Formula & System & Theory & Remark & Result \\
\hline
gas-phase reaction Al(N(CH3)2)2(hfac) → Al(N(CH3)2)2 + hfac & hfac: hexafluoroacetylacetonate & optB88-vdW//PBE0-D3(BJ) & not checked against measurements & Δ$_{r}$H(298 K) 555.2 kJ/mol \\
gas-phase reaction ZrCp2Me2 + HF → ZrCp2MeF + CH4 & - & ωB97M(2)//PBE0-D3(BJ) & not checked against measurements & ΔH$_{rxn}$ at 298 K -215.6 kJ/mol \\
vapor-phase ligand metathesis of WF$_{6}$ with Zn(C$_{2}$H$_{5}$)$_{2}$ giving W(C$_{2}$H$_{5}$)F$_{5}$ and Zn(C$_{2}$H$_{5}$)F & - & PBE0-D3(BJ)//ωB97X-D3(BJ) & not checked against measurements & Δ$_{r}$H(298 K) 38.3 kJ/mol \\
gas-phase reaction AlCl2(NHEt) → AlHCl2 + HN=CHMe & - & CCSD(T)//PBE0-D3(BJ) & not checked against measurements & ΔH$_{rxn}$ at 298 K 179.1 kJ/mol \\
gas-phase reaction SiH3(OMe) → SiH4 + HCHO & - & PBE0-D3(BJ) & not checked against measurements & ΔH$_{rxn}$ at 298 K 174.0 kJ/mol; entropy change of the reaction at 298 K and 1 bar 127 J/(mol K) \\
gas-phase reaction V(NEtMe)4 → VH(NEtMe)3 + MeN=CHMe & - & r2SCAN-D4//PBE0-D3(BJ) & not checked against measurements & ΔH$_{rxn}$ at 298 K 177.8 kJ/mol \\
gas-phase reaction SiH3N(C(CH3)(NCH3))(CH3) → HMe-amd + SiH2 & HMe-amd: N,N'-dimethylacetamidine & ωB97M(2)//PBE0-D3(BJ) & not checked against measurements & Δ$_{r}$H(298 K) 275.7 kJ/mol \\
gas-phase reaction BBr3 + HF → BFBr2 + HBr & - & PBE0-D3(BJ) & - & ΔH$_{rxn}$ at 298 K -62.0 kJ/mol; entropy change of the reaction at 298 K and 1 bar 12 J/(mol K) \\
the gas-phase reaction Zr(NEtMe)(OMe)3 → ZrH(OMe)3 + MeN=CHMe & - & PBE0-D3(BJ) & not checked against measurements & ΔH$_{rxn}$ at 298 K 178.0 kJ/mol; entropy change of the reaction at 298 K and 1 bar 171 J/(mol K) \\
gas-phase reaction SiCl3OCH(CH2N(CH3)2)(CH3) → SiCl3OCH(CH2NCH3)(CH3) + CH3 & - & optB88-vdW//PBE0-D3(BJ) & not checked against measurements & Δ$_{r}$H(298 K) 296.8 kJ/mol \\
gas-phase reaction Al(CH3)3 + Si(NH2)(OSiH3)3 → Al(CH3)2(NH2) + Si(CH3)(OSiH3)3 & second reactant: a molecular model of an amino group on oxide; surface modeled: silicon oxynitride & PW6B95-D3(BJ)//ωB97X-D3(BJ) & not checked against measurements & Δ$_{r}$H(298 K) -42.3 kJ/mol \\
gas-phase silylation CoCp(CO)2 + SiH4 → Co(SiH3)(CO)2 + CpH & - & CCSD(T)//ωB97X-D3(BJ) & not checked against measurements; a ground state's spin is unsure & Δ$_{r}$H(298 K) 265.1 kJ/mol \\